Calculated properties

According to r2SCAN, CdSc2Ag (P4/mmm) (remark: without LO-TO splitting) has a maximum zone-center phonon frequency (no LO-TO splitting) of 209 cm⁻¹.
According to PET-OMAD-S (machine-learned potential), Nb₂Hf₂CN₃ (P4mm) (remark: without LO-TO splitting) has a maximum zone-center phonon frequency (no LO-TO splitting) of 678 cm⁻¹.
According to MACE-MPA-0 (machine-learned potential), HgAg₂GeS₂Te₂ (C2) (-1.5% uniaxial strain along [010]) (remark: without LO-TO splitting) has a maximum zone-center phonon frequency (no LO-TO splitting) of 301 cm⁻¹.
At the LDA level, the La-Sc-Ni-Sn compound LaScNi₂Sn₂ (P3̄m1) (at 3 GPa) (remark: without LO-TO splitting) shows a maximum zone-center phonon frequency (no LO-TO splitting) of 238 cm⁻¹.
According to MACE-MPA-0 (machine-learned potential), Ca2SbBr (P4/mmm) (remark: without LO-TO splitting) has a maximum zone-center phonon frequency (no LO-TO splitting) of 185 cm⁻¹.
At the MACE-MPA-0 (machine-learned potential) level, the Cu-Au-Ag-In compound CuAuAgIn (I4̄m2) (on the lattice of PdAuAgIn) (remark: without LO-TO splitting) shows a maximum zone-center phonon frequency (no LO-TO splitting) of 134 cm⁻¹.
According to HSE06, Na2CrOCl5 (Cm) (remark: without LO-TO splitting) has a maximum zone-center phonon frequency (no LO-TO splitting) of 1016 cm⁻¹.
At the PBEsol level, Nb2GaC MAX phase (P63/mmc) (remark: without LO-TO splitting) shows a maximum zone-center phonon frequency (no LO-TO splitting) of 657 cm⁻¹.
At the GAM level, the strontium rhenium germanide SrReGe (P4/nmm) (remark: without LO-TO splitting) shows a maximum zone-center phonon frequency (no LO-TO splitting) of 231 cm⁻¹.
At the HSE06 level, the platinum gallium phosphide Pt₅GaP (P4/mmm) (on the lattice of Pt5SnP) (remark: without LO-TO splitting) shows a maximum zone-center phonon frequency (no LO-TO splitting) of 326 cm⁻¹.
According to vdW-DF3-opt2, the Ti-Ir-Bi compound TiIrBi (F4̄3m) (remark: without LO-TO splitting) has a maximum zone-center phonon frequency (no LO-TO splitting) of 198 cm⁻¹.
At the LDA level, the Ti-Zn-Bi compound TiZnBi (I4/mmm) (remark: without LO-TO splitting) shows a maximum zone-center phonon frequency (no LO-TO splitting) of 269 cm⁻¹.